Calculated properties

K2RuONCl5 (Pnma, orthorhombic) was studied in G0W0 from r2SCAN (with r2SCAN's spin-orbit coupling added), where its computed smallest direct gap from G0W0 with spin-orbit coupling equals 4.30 eV and its computed E_g,dir − E_g (G0W0+SOC) equals 0.02 eV.

Within r2SCAN, against HSE06's band edges, the point defect Cd_In in In3AlP4 (P-43m, cubic) is found to have an acceptor level above the VBM of 0.16 eV and an ionization energy of the deepest defect level, measured from the nearer band edge of 0.16 eV.

CaMg4Cu2 (P42/mnm, tetragonal) was studied in DFT (r2SCAN), where its B_0 equals 48 GPa.

Within r2SCAN+rVV10, the (111) fcc Cu surface is found to have an electron work function of 4.95 eV. Experimentally, it has a work function of 4.94 eV (single crystal, (111) face, clean surface).

Cu4MnSe4 (I-42m, tetragonal) was studied in r2SCAN+rVV10, where its ρ equals 6.05 g/cm^3, its ΔE vs. competing phases equals 31 meV per atom, its cohesive energy (E_coh) equals 3.75 eV/atom and its DOS at the Fermi level equals 0.46 per eV per atom.

Within DFT (r2SCAN), the (131) surface of Sc5Si6 (Cmmm) is found to have an electron work function of 4.13 eV.

Y2GaSn (P21/m) was studied in DFT-PBEsol, where its shear modulus equals 47 GPa and its elastic modulus equals 116 GPa.

Within r2SCAN+rVV10, WRu3 (P-6m2) is found to have a net magnetization of 0.00 μ_B/atom.

thortveitite-type Ca2As2O7 (C2/m) was studied in DFT (r2SCAN), where its heat of formation equals -2.27 eV/atom.

ZrMoSi (Pnma) was studied in RPBE (remark: −1.80 eV on another face), where its E_ads of OH (RPBE) equals -1.227 eV.

Zr3Pt4Sb4 (I-42m) was studied in DFT (r2SCAN), where its ρ equals 10.02 g/cm^3, its ΔE vs. competing phases equals -111 meV per atom and its cohesive energy (E_coh) equals 5.55 eV/atom.

AgCu2AsSe4 (I-42m, tetragonal) was studied in r2SCAN+rVV10, where its net magnetization equals 0.00 μ_B/atom.